Formula; Space group; Case; Functional; Remark; Voronoi spin population of the atom [electrons]
monoclinic hafnium dioxide; P2_1/c; substitutional Zr impurity at the Hf site adjacent to a native O interstitial, charge +1, spin 1/2, about C1 symmetry, nucleus: Zr with 8 O at 2.10 to 2.29 Å, part of the defect, 2.18 Å from the atom with the most spin; r2SCAN on HSE06 geometries; this charge is never the stable one; -0.013
4H-carborundum; -; substitutional S impurity at the C site adjacent to a Si vacancy, 4H polytype, charge +1, spin 3/2, on the hexagonal site of Si and the quasi-cubic site of C, about Cs symmetry, nucleus: Si with 4 C at 1.85 to 1.89 Å, 1.85 Å from the atom with the most spin, mean of 2 alike; PBEsol on HSE06 geometries; "a state with opposed spins is lower; the ground state is unsure"; 0.017